1. amorphous indium gallium zinc oxide with an atomic ratio of In:Ga:Zn = 2:3:1, In atom (neighbours O at 2.05, 2.09, 2.17, 2.22 and 2.23 Å; nearest metal Ga at 3.08 Å; 4.29 Å from the defect) at an O vacancy (charge +1; the missing O was bonded to 2 Ga and 1 Zn; nearest metals Ga at 1.8 Å, Ga at 1.8 Å, Zn at 2.7 Å, Ga at 3.5 Å and Zn at 3.5 Å): r2SCAN meta-GGA (remark: not checked against measurements; a learned potential made the glass; this method's Ga and In couplings were 30 to 70% too small in two measured radicals; the isotropic part lacks core polarization; this form is never the stable one in HSE06) isotropic part of the ¹¹⁵In hyperfine tensor -34.8 MHz, ¹¹⁵In hyperfine coupling tensor principal component (smallest in magnitude) -34.0 MHz, intermediate-magnitude principal value of the ¹¹⁵In hyperfine tensor -34.5 MHz, largest-magnitude principal value of the ¹¹⁵In hyperfine tensor -35.8 MHz
2. reduced-density amorphous InGaZnO4 (ρ = 4.75 g cm⁻³), In atom (neighbours O at 2.04, 2.11, 2.15, 2.20, 2.27 and 2.56 Å; nearest metal Ga at 2.98 Å; 4.57 Å from the defect) at an O vacancy (charge +1; the missing O was bonded to 3 In; nearest metals In at 2.0 Å, In at 2.2 Å, In at 2.3 Å, Ga at 3.3 Å and Ga at 3.7 Å): r2SCAN meta-GGA (remark: not checked against measurements; a learned potential made the glass; this method's Ga and In couplings were 30 to 70% too small in two measured radicals; the isotropic part lacks core polarization; this form is never the stable one in HSE06) isotropic part of the ¹¹⁵In hyperfine tensor 100 MHz, ¹¹⁵In hyperfine coupling tensor principal component (smallest in magnitude) 99.0 MHz, intermediate-magnitude principal value of the ¹¹⁵In hyperfine tensor 99.0 MHz, largest-magnitude principal value of the ¹¹⁵In hyperfine tensor 102 MHz
3. amorphous indium gallium zinc oxide with an atomic ratio of In:Ga:Zn = 1:3:6, In atom (neighbours O at 2.06, 2.07, 2.10, 2.13 and 2.24 Å; nearest metal Zn at 3.20 Å; 5.04 Å from the defect) at an O vacancy (charge +1; the missing O was bonded to 2 Ga and 1 Zn; nearest metals Ga at 1.7 Å, Zn at 2.6 Å, Zn at 3.1 Å, Ga at 3.2 Å and Zn at 3.5 Å): HSE06 on r2SCAN geometries (remark: not checked against measurements; a learned potential made the glass; this method's Ga and In couplings were 30 to 70% too small in two measured radicals; the isotropic part lacks core polarization; this form is never the stable one in HSE06) isotropic part of the ¹¹⁵In hyperfine tensor 241 MHz, ¹¹⁵In hyperfine coupling tensor principal component (smallest in magnitude) 236 MHz, intermediate-magnitude principal value of the ¹¹⁵In hyperfine tensor 236 MHz, largest-magnitude principal value of the ¹¹⁵In hyperfine tensor 251 MHz
4. amorphous indium gallium zinc oxide with an atomic ratio of In:Ga:Zn = 1:2:1, In atom (neighbours O at 2.09, 2.14, 2.20, 2.24, 2.24 and 2.34 Å; nearest metal Ga at 2.95 Å; 4.74 Å from the defect) at an O vacancy (charge +1; the missing O was bonded to 1 In, 1 Ga and 1 Zn; nearest metals Ga at 1.9 Å, Zn at 2.0 Å, In at 2.6 Å, In at 3.1 Å and Ga at 3.4 Å): r2SCAN meta-GGA (remark: not checked against measurements; a learned potential made the glass; this method's Ga and In couplings were 30 to 70% too small in two measured radicals; the isotropic part lacks core polarization; this form is never the stable one in HSE06) isotropic part of the ¹¹⁵In hyperfine tensor 140 MHz, ¹¹⁵In hyperfine coupling tensor principal component (smallest in magnitude) 138 MHz, intermediate-magnitude principal value of the ¹¹⁵In hyperfine tensor 138 MHz, largest-magnitude principal value of the ¹¹⁵In hyperfine tensor 145 MHz